Computed values

When the (110) tetragonal intermetallic HfPt2 surface (I4/mmm) (d_slab = 12.1 Å) is calculated with PET-OMAD-S (machine-learned potential), the surface energy γ is 1.54 J/m².
When hexagonal Ta3V3SiGe2 (P-62m) is calculated with DFT-HSE06, the density of states within about 0.4 eV of the Fermi energy is 0.170 states/eV per atom, the spin polarisation near the Fermi level is -14.41 %, the largest local spin magnetic moment μ_spin is 1.607 μB and the E_mix (ref. TaVGe and TaVSi, both P-62m) is -13.27 meV per atom.
We ran DFT-HSE06 on the (100) orthorhombic intermetallic Rh2Pt surface (Pnma) (d_slab = 5.4 Å) and found that its calculated electronic band gap is 0.00 eV.
When the (100) surface of CoIn2 (Fddd) (6.4 Å film) is calculated with DFT-r2SCAN, the surface energy γ is 0.73 J/m².
We ran DFT-r2SCAN on a neutral In vacancy in Sc3Ir2In3 (P-62m) (24-atom cell, from the pure elements) and found that its E_f is 1.88 eV.
We ran MS-B86bl on a Bi atom occupying a Ta lattice site (BiTa) in tetragonal Sr3Ta2O7 (strontium tantalum oxide) (I4/mmm) (substitution level 1/4) and found that its density of states within about 0.4 eV of the Fermi energy is 0.275 states/eV per atom.
We ran DFT-HSE06 on a neutral C vacancy (VC) (site 3 of 4) in trigonal Hf5ZrC4N2 (P3m1) (relative to the pure elements, supercell of 48 atoms) (remark: doubtful: it includes the strain energy of another functional's geometry) and found that its E_f is 1.84 eV.
We ran DFT-r2SCAN on cubic Ti6Ga2O (titanium gallium oxide) (Fm-3m) and found that its lattice parameter a is 8.091 Å, its ρ is 5.550 g/cm3, its nearest-neighbor distance averaged over all atoms is 2.271 Å and its shortest interatomic distance d_min is 2.102 Å.
We ran WC on the (010) orthorhombic intermetallic Au2Cu surface (Pnma) (d_slab = 6.0 Å) and found that its workfunction is 4.86 eV.
We ran DFT-PBEsol on a neutral N vacancy (VN) (next to 1 Mo and 5 W) in orthorhombic W3MoN4 (tungsten molybdenum nitride) (Pmn2_1) (relative to the pure elements, supercell of 32 atoms) and found that its E_f is 0.12 eV.
When a Tl atom occupying an In lattice site (TlIn) in rhombohedral Ir3InB (iridium indium boride) (R-3m) (substitution level 1/7) is calculated with GAM, the density of states within about 0.4 eV of the Fermi energy is 0.432 states/eV per atom.
When a neutral Ge vacancy (Vac_Ge) in cubic V6WGe (vanadium tungsten germanide) (Pm-3) (32 atoms/cell) is calculated with r²SCAN+SOC, the density of states within about 0.4 eV of the Fermi energy is 1.041 states/eV per atom.
We ran DFT-r2SCAN on As substituting for Si (site 5 of 5) in CoPtNi2Si5 (P3m1) (1 in 20) and found that its lattice parameter a is 3.740 Å, its c is 9.980 Å, its mean dopant–neighbour distance over the 4 closest atoms is 2.335 Å and its relative change in volume per atom is 1.042 %.
When a neutral Ag vacancy (VAg) (11-fold site) in trigonal intermetallic La4Au2Ag3 (P-3m1) (36 atoms/cell) is calculated with DFT-r2SCAN, the density of states within about 0.4 eV of the Fermi energy is 0.731 states/eV per atom.
We ran DFT-HSE06 on the (100) tetragonal Ba2Y2Ge2O surface (I4/mmm) (d_slab = 4.6 Å) and found that its calculated minimum vertical band gap is 0.160 eV.
We ran GAM on BaSrGe3 (C2/c) and found that its density of states within about 0.4 eV of the Fermi energy is 0.531 states/eV per atom.